Calculated properties

| compound | symmetry | case | theory | surface energy [J m-2] |
|---|---|---|---|---|
| Ca$_2$MgS$_3$ | Immm, #71 | (001) facet, slab thickness = 11.6 Å | PET-OMat-S+D3(BJ) (machine-learned potential) | 1.1 |